| compound | system | functional | remark | result |
|---|---|---|---|---|
| 180-degree domain wall lying in (110) in ferroelectric Pca21 Hf0.5Zr0.5O2 | with the tetragonal pattern kept and the polar layers shifted by half a cell, cations ordered in planes that alternate along c | r2SCAN+rVV10 | - | mean bond distance around Zr atoms in the domain interior 2.160 angstrom; mean bond distance around Hf atoms in the domain interior 2.144 angstrom; l_av(Zr), domain wall 2.188 angstrom; l_av(Hf), domain wall 2.198 angstrom; mean bond length of Hf at the moving wall's transition state 2.164 angstrom; mean bond length of Zr at the moving wall's transition state 2.177 angstrom |
| SrTiO3–CaZrO3 perovskite superlattice with (001) orientation | alternating 1 and 1 cation planes, zero stress, space group Pc | r2SCAN+rVV10 | not checked against measurements | avg. bond distance for Zr 2.080 angstrom; length of the shortest bond to any zirconium atom 2.047 angstrom; ECN of Zr 6; maximum Zr displacement from the ideal position 0.06 angstrom; maximum O displacement from the ideal position 0.64 angstrom |